First-principles data

Task: estimate the harmonic transition-state theory on RPBE//rev-vdW-DF2 result for the elementary step CH2CHCHCH2O* + * → CH2CHCHCH2* + O* on Ru(0001).
Answer: log₁₀ of the forward rate constant kf (s⁻¹) at 200 °C 6.6, log₁₀ of the forward rate constant kf (s⁻¹) at 300 °C 7.8, log₁₀ of the forward rate constant kf (s⁻¹) at 400 °C 8.7 and log₁₀(k_−1/s⁻¹), reverse step, per site with θ = 1 for each reacting adsorbate, T = 300 °C -0.7

Task: estimate the harmonic transition-state theory on optB88-vdW//rev-vdW-DF2 result for the elementary step AlHI2* + * → AlI2* + H* on Mo(110) (remark: the same calculation in rev-vdW-DF2 missed its lab check on barriers; a bond is so stretched that an adsorbate may be little more than its pieces; no saddle, as the path falls straight to the products; a reactant or product has no intact minimum; further bonds break past the saddle).
Answer: log₁₀ of the forward rate constant kf (s⁻¹) at 200 °C 11.9, log₁₀ of the forward rate constant kf (s⁻¹) at 300 °C 12.1 and log₁₀ of the forward rate constant kf (s⁻¹) at 400 °C 12.2

Q: What does harmonic transition-state theory on optB88-vdW//rev-vdW-DF2 give for scission of surface-bound Rh(C2H4)Cl2 into surface-bound RhCl2 and C2H4 on Rh(111) (remark: the same calculation in rev-vdW-DF2 missed its lab check on barriers)?
A: The log₁₀ of the forward rate constant kf (s⁻¹) at 200 °C is 8.7, the log₁₀ of the forward rate constant kf (s⁻¹) at 300 °C is 9.3, the log₁₀ of the forward rate constant kf (s⁻¹) at 400 °C is 9.8 and the log₁₀(k_−1/s⁻¹), reverse step, per site with θ = 1 for each reacting adsorbate, T = 300 °C is 9.1.

Q: What does harmonic transition-state theory on r²SCAN+rVV10//rev-vdW-DF2 give for the elementary step CH3CH2CH2* + * → CH3CHCH2* + H* on Ir(111) (remark: the same calculation in rev-vdW-DF2 missed its lab check on barriers)?
A: The log₁₀ of the forward rate constant kf (s⁻¹) at 200 °C is 10.2, the log₁₀ of the forward rate constant kf (s⁻¹) at 300 °C is 10.6, the log₁₀ of the forward rate constant kf (s⁻¹) at 400 °C is 11.0 and the log₁₀(k_−1/s⁻¹), reverse step, per site with θ = 1 for each reacting adsorbate, T = 300 °C is 6.4.

Q: What does harmonic transition-state theory on RPBE//rev-vdW-DF2 give for the elementary step SiOH* + * → OH* + Si* on W(110)?
A: The log₁₀ of the forward rate constant kf (s⁻¹) at 200 °C is 1.8, the log₁₀ of the forward rate constant kf (s⁻¹) at 300 °C is 3.6, the log₁₀ of the forward rate constant kf (s⁻¹) at 400 °C is 4.9 and the log₁₀(k_−1/s⁻¹), reverse step, per site with θ = 1 for each reacting adsorbate, T = 300 °C is 6.1.

Task: estimate the harmonic transition-state theory on rev-vdW-DF2 result for the reaction cyclo[C(CH)CCHCHCH]* → CHCCHCHCHC* on Si-terminated IrSi(011) (axes b < a < c) (remark: this method missed its lab check on barriers; a much lower path may exist).
Answer: log₁₀ of the forward rate constant kf (s⁻¹) at 200 °C -3.4, log₁₀ of the forward rate constant kf (s⁻¹) at 300 °C -0.7, log₁₀ of the forward rate constant kf (s⁻¹) at 400 °C 1.3 and base-10 logarithm of the reverse reaction rate constant in s⁻¹ at 300 °C 7.3

Task: estimate the harmonic transition-state theory on RPBE//rev-vdW-DF2 result for the surface step CH3C(CH2)OH(ads) → CH3C(CH)OH(ads) + H(ads) on CsCl-structured RuSi(110) with mixed Ru/Si termination.
Answer: log₁₀ of the forward rate constant kf (s⁻¹) at 200 °C 0.8, log₁₀ of the forward rate constant kf (s⁻¹) at 300 °C 2.8, log₁₀ of the forward rate constant kf (s⁻¹) at 400 °C 4.2, log₁₀(k_−1/s⁻¹), reverse step, per site with θ = 1 for each reacting adsorbate, T = 300 °C 7.2 and log10 of the reaction probability per incident gas molecule at 300 °C -14.7

Q: What does harmonic transition-state theory on RPBE//rev-vdW-DF2 give for H atom transfer from adsorbed CHOH to the Si-terminated CoSi2(111) surface, leaving COH*?
A: The log₁₀ of the forward rate constant kf (s⁻¹) at 200 °C is 1.2, the log₁₀ of the forward rate constant kf (s⁻¹) at 300 °C is 3.2, the log₁₀ of the forward rate constant kf (s⁻¹) at 400 °C is 4.7 and the log₁₀(k_−1/s⁻¹), reverse step, per site with θ = 1 for each reacting adsorbate, T = 300 °C is 5.2.

Q: What does harmonic transition-state theory on RPBE//rev-vdW-DF2 give for the reaction Al(C2H5)Cl* → AlCl* + C2H5* on Al-terminated RuAl(100)?
A: The log₁₀ of the forward rate constant kf (s⁻¹) at 200 °C is 4.7, the log₁₀ of the forward rate constant kf (s⁻¹) at 300 °C is 6.1, the log₁₀ of the forward rate constant kf (s⁻¹) at 400 °C is 7.1 and the log₁₀(k_−1/s⁻¹), reverse step, per site with θ = 1 for each reacting adsorbate, T = 300 °C is 8.2.

Task: estimate the harmonic transition-state theory on optB88-vdW//rev-vdW-DF2 result for the bond scission of adsorbed Ta(C2H4)Cl4 that gives TaCl4* and C2H4* on the Al-terminated (110) surface of Al3Ta (remark: the same calculation in rev-vdW-DF2 missed its lab check on barriers).
Answer: log₁₀ of the forward rate constant kf (s⁻¹) at 200 °C 6.2, log₁₀ of the forward rate constant kf (s⁻¹) at 300 °C 7.5 and log₁₀ of the forward rate constant kf (s⁻¹) at 400 °C 8.5

Q: What does harmonic transition-state theory on rev-vdW-DF2 give for Si* + MoI4* → SiI* + MoI3* on Si-terminated Mo3Si(110) (remark: this method missed its lab check on barriers; only an estimate, as no saddle converged)?
A: The log10 of the forward rate constant in s⁻¹ at 200 °C, per site at unit coverages is 7.9, the log10 of the forward rate constant in s⁻¹ at 300 °C, per site at unit coverages is 8.7, the log10 of the forward rate constant in s⁻¹ at 400 °C, per site at unit coverages is 9.3 and the log₁₀(k_−1/s⁻¹), reverse step, per site with θ = 1 for each reacting adsorbate, T = 300 °C is 4.4.

Task: estimate the harmonic transition-state theory on rev-vdW-DF2 result for the surface reaction MoO(NH2)Cl2(ads) → MoO(HCl)(NH)Cl(ads) on Mo/N-terminated β-Mo2N(001) (remark: this method missed its lab check on barriers).
Answer: log₁₀ of the forward rate constant kf (s⁻¹) at 200 °C -14.1, log₁₀ of the forward rate constant kf (s⁻¹) at 300 °C -9.2, log₁₀ of the forward rate constant kf (s⁻¹) at 400 °C -5.7 and base-10 logarithm of the reverse reaction rate constant in s⁻¹ at 300 °C 10.1

Q: What does harmonic transition-state theory on rev-vdW-DF2 give for the surface step NiCl2* + H* → NiCl* + HCl* on the Ni/Si-terminated (111) face of NiSi (remark: this method missed its lab check on barriers; the saddle is only one stage's, and another may be higher; a lower minimum lies just before the saddle; DFT didn't follow the whole path)?
A: The log10 of the forward rate constant in s⁻¹ at 200 °C, per site at unit coverages is 1.5, the log10 of the forward rate constant in s⁻¹ at 300 °C, per site at unit coverages is 3.6 and the log10 of the forward rate constant in s⁻¹ at 400 °C, per site at unit coverages is 5.0.

Q: What does harmonic transition-state theory on r²SCAN+rVV10//rev-vdW-DF2 give for scission of surface-bound CH3NC(CH3)(O)NCH3 into surface-bound CH3NC(CH3)O and CH3N on Ni(111) (remark: the same calculation in rev-vdW-DF2 missed its lab check on barriers)?
A: The log₁₀ of the forward rate constant kf (s⁻¹) at 200 °C is 10.7, the log₁₀ of the forward rate constant kf (s⁻¹) at 300 °C is 11.2, the log₁₀ of the forward rate constant kf (s⁻¹) at 400 °C is 11.6 and the log₁₀(k_−1/s⁻¹), reverse step, per site with θ = 1 for each reacting adsorbate, T = 300 °C is -5.3.

Q: What does harmonic transition-state theory on optB88-vdW//rev-vdW-DF2 give for Si2H6_ads + F_ads → SiH3SiH2_ads + HF_ads on the Si termination of hexagonal MoSi2(10-11) (remark: the same calculation in rev-vdW-DF2 missed its lab check on barriers)?
A: The log10 of the forward rate constant in s⁻¹ at 200 °C, per site at unit coverages is -6.1, the log10 of the forward rate constant in s⁻¹ at 300 °C, per site at unit coverages is -2.9 and the log10 of the forward rate constant in s⁻¹ at 400 °C, per site at unit coverages is -0.7.

Q: What does harmonic transition-state theory on r²SCAN+rVV10//rev-vdW-DF2 give for the surface reaction Al(CH3CH(CH2)CH3)Cl(ads) → Al(CH3CH(CH2)CH3)(ads) + Cl(ads) on CoAl(110) with Al/Co termination (remark: the same calculation in rev-vdW-DF2 missed its lab check on barriers; the slab's lower magnetic state isn't used)?
A: The log₁₀ of the forward rate constant kf (s⁻¹) at 200 °C is 10.4, the log₁₀ of the forward rate constant kf (s⁻¹) at 300 °C is 10.8, the log₁₀ of the forward rate constant kf (s⁻¹) at 400 °C is 11.0 and the log₁₀(k_−1/s⁻¹), reverse step, per site with θ = 1 for each reacting adsorbate, T = 300 °C is 8.5.

Task: estimate the harmonic transition-state theory on RPBE//rev-vdW-DF2 result for CH3CH2CHC(ads) → CH3CHCHC(ads) + H(ads) on Si-terminated C54-phase TiSi2(111).
Answer: log₁₀ of the forward rate constant kf (s⁻¹) at 200 °C 0.6, log₁₀ of the forward rate constant kf (s⁻¹) at 300 °C 2.7, log₁₀ of the forward rate constant kf (s⁻¹) at 400 °C 4.1 and log₁₀(k_−1/s⁻¹), reverse step, per site with θ = 1 for each reacting adsorbate, T = 300 °C 6.7

Q: What does harmonic transition-state theory on rev-vdW-DF2 give for CH3N(C)CH3* dissociation into N(CH3)2* and C* on the Al/Ni-terminated NiAl(110) surface (remark: this method missed its lab check on barriers)?
A: The log₁₀ of the forward rate constant kf (s⁻¹) at 200 °C is 2.4, the log₁₀ of the forward rate constant kf (s⁻¹) at 300 °C is 4.0, the log₁₀ of the forward rate constant kf (s⁻¹) at 400 °C is 5.2 and the log₁₀(k_−1/s⁻¹), reverse step, per site with θ = 1 for each reacting adsorbate, T = 300 °C is 7.2.

Task: estimate the harmonic transition-state theory on r²SCAN+rVV10//rev-vdW-DF2 result for the reaction NO* → N* + O* on Sc/Si-terminated ScSi(010) (axes c < a < b) (remark: the same calculation in rev-vdW-DF2 missed its lab check on barriers).
Answer: log₁₀ of the forward rate constant kf (s⁻¹) at 200 °C 12.8, log₁₀ of the forward rate constant kf (s⁻¹) at 300 °C 12.8 and log₁₀ of the forward rate constant kf (s⁻¹) at 400 °C 12.8

Task: estimate the harmonic transition-state theory on RPBE//rev-vdW-DF2 result for CH3C(CH3)CH3* → CH3C(CH2)CH3* + H* on the Si-terminated tetragonal WSi2(112) surface.
Answer: log₁₀ of the forward rate constant kf (s⁻¹) at 200 °C -7.3, log₁₀ of the forward rate constant kf (s⁻¹) at 300 °C -3.9, log₁₀ of the forward rate constant kf (s⁻¹) at 400 °C -1.5 and log₁₀(k_−1/s⁻¹), reverse step, per site with θ = 1 for each reacting adsorbate, T = 300 °C -1.1

Task: estimate the harmonic transition-state theory on optB88-vdW//rev-vdW-DF2 result for the reaction Si3H8* → SiH3SiH2SiH2* + H* on Si-terminated ZrSi2(021) (axes c < a < b) (remark: the same calculation in rev-vdW-DF2 missed its lab check on barriers; a pose with a barely broken bond is lower).
Answer: log₁₀ of the forward rate constant kf (s⁻¹) at 200 °C 10.8, log₁₀ of the forward rate constant kf (s⁻¹) at 300 °C 11.1 and log₁₀ of the forward rate constant kf (s⁻¹) at 400 °C 11.4

Q: What does harmonic transition-state theory on RPBE//rev-vdW-DF2 give for the reaction Cu(cod)* → Cu* + cod* on Al-terminated θ-CuAl2(001) (cod: 1,5-cyclooctadiene) (remark: the saddle has no imaginary mode on a rigid slab; the surface itself rearranges)?
A: The log₁₀ of the forward rate constant kf (s⁻¹) at 200 °C is 7.0, the log₁₀ of the forward rate constant kf (s⁻¹) at 300 °C is 8.0 and the log₁₀ of the forward rate constant kf (s⁻¹) at 400 °C is 8.8.

Q: What does harmonic transition-state theory on RPBE//rev-vdW-DF2 give for the reaction CoCp(CO)* → Co(Cp)* + CO* on Co(0001) (remark: the saddle has no imaginary mode on a rigid slab; the barrier may be far too high, as the path may not begin at the reactant's lowest pose; an earlier saddle may be higher)?
A: The log₁₀ of the forward rate constant kf (s⁻¹) at 200 °C is -0.3, the log₁₀ of the forward rate constant kf (s⁻¹) at 300 °C is 2.0, the log₁₀ of the forward rate constant kf (s⁻¹) at 400 °C is 3.6 and the log₁₀(k_−1/s⁻¹), reverse step, per site with θ = 1 for each reacting adsorbate, T = 300 °C is 0.9.

Q: What does harmonic transition-state theory on r²SCAN+rVV10//rev-vdW-DF2 give for SiFI3* → SiFI2* + I* on Co/Si-terminated CoSi(100) (remark: the same calculation in rev-vdW-DF2 missed its lab check on barriers; the barrier may be too low, as DFT didn't follow the whole path; the slab's lower magnetic state isn't used)?
A: The log₁₀ of the forward rate constant kf (s⁻¹) at 200 °C is 11.0, the log₁₀ of the forward rate constant kf (s⁻¹) at 300 °C is 11.2, the log₁₀ of the forward rate constant kf (s⁻¹) at 400 °C is 11.4, the log₁₀(k_−1/s⁻¹), reverse step, per site with θ = 1 for each reacting adsorbate, T = 300 °C is 6.0 and the log10 of the reaction probability per incident gas molecule at 300 °C is 0.0.

Q: What does harmonic transition-state theory on r²SCAN+rVV10//rev-vdW-DF2 give for the reaction Zn(C2H5)(dmap)* → Zn(C2H5)* + dmap* on Cu(111) (dmap: 1-dimethylamino-2-propoxide) (remark: the same calculation in rev-vdW-DF2 missed its lab check on barriers; DFT didn't follow the whole path)?
A: The log₁₀ of the forward rate constant kf (s⁻¹) at 200 °C is 10.4, the log₁₀ of the forward rate constant kf (s⁻¹) at 300 °C is 10.8, the log₁₀ of the forward rate constant kf (s⁻¹) at 400 °C is 11.0, the log₁₀(k_−1/s⁻¹), reverse step, per site with θ = 1 for each reacting adsorbate, T = 300 °C is 7.8 and the log10 of the reaction probability per incident gas molecule at 300 °C is 0.0.

Task: estimate the harmonic transition-state theory on RPBE//rev-vdW-DF2 result for the CH3CH* fragmentation step giving CH3* + CH* on a RhAl(110) slab with an Al/Rh mixed termination.
Answer: log₁₀ of the forward rate constant kf (s⁻¹) at 200 °C -1.0, log₁₀ of the forward rate constant kf (s⁻¹) at 300 °C 1.5, log₁₀ of the forward rate constant kf (s⁻¹) at 400 °C 3.3 and log₁₀(k_−1/s⁻¹), reverse step, per site with θ = 1 for each reacting adsorbate, T = 300 °C 6.2

Q: What does harmonic transition-state theory on RPBE//rev-vdW-DF2 give for chlorine abstraction from CpTiCl3* by AlI2* to yield CpTiCl2* and AlClI2* on the Al-terminated (110) surface of γ-TiAl (remark: may include the slab's own magnetism; the saddle is only one stage's, and another may be higher; DFT didn't follow the whole path; further bonds break past the saddle)?
A: The log10 of the forward rate constant in s⁻¹ at 200 °C, per site at unit coverages is 7.3, the log10 of the forward rate constant in s⁻¹ at 300 °C, per site at unit coverages is 8.2, the log10 of the forward rate constant in s⁻¹ at 400 °C, per site at unit coverages is 8.8 and the log₁₀(k_−1/s⁻¹), reverse step, per site with θ = 1 for each reacting adsorbate, T = 300 °C is 6.0.

Q: What does harmonic transition-state theory on r²SCAN+rVV10//rev-vdW-DF2 give for Br atom transfer from adsorbed Al(C2H5)Br2 to the Al-terminated Al3Ti(110) surface, leaving Al(C2H5)Br* (remark: the same calculation in rev-vdW-DF2 missed its lab check on barriers)?
A: The log₁₀ of the forward rate constant kf (s⁻¹) at 200 °C is 11.3, the log₁₀ of the forward rate constant kf (s⁻¹) at 300 °C is 11.5, the log₁₀ of the forward rate constant kf (s⁻¹) at 400 °C is 11.7, the log₁₀(k_−1/s⁻¹), reverse step, per site with θ = 1 for each reacting adsorbate, T = 300 °C is 12.1 and the log10 of the reaction probability per incident gas molecule at 300 °C is 0.0.

Task: estimate the harmonic transition-state theory on RPBE//rev-vdW-DF2 result for the reaction Ni(Me-amd)* → Ni* + Me-amd* on Ni-terminated δ-Ni2Si(100) (axes b < a < c) (Me-amd: N,N'-dimethylacetamidinate).
Answer: log₁₀ of the forward rate constant kf (s⁻¹) at 200 °C 10.3, log₁₀ of the forward rate constant kf (s⁻¹) at 300 °C 10.7, log₁₀ of the forward rate constant kf (s⁻¹) at 400 °C 11.1 and log₁₀(k_−1/s⁻¹), reverse step, per site with θ = 1 for each reacting adsorbate, T = 300 °C 10.7

Task: estimate the harmonic transition-state theory on rev-vdW-DF2 result for the reaction CH3NH* → CH3N* + H* on N/Ti-terminated TiN(100) (remark: this method missed its lab check on barriers).
Answer: log₁₀ of the forward rate constant kf (s⁻¹) at 200 °C -1.4, log₁₀ of the forward rate constant kf (s⁻¹) at 300 °C 1.1, log₁₀ of the forward rate constant kf (s⁻¹) at 400 °C 2.9 and log₁₀(k_−1/s⁻¹), reverse step, per site with θ = 1 for each reacting adsorbate, T = 300 °C 8.5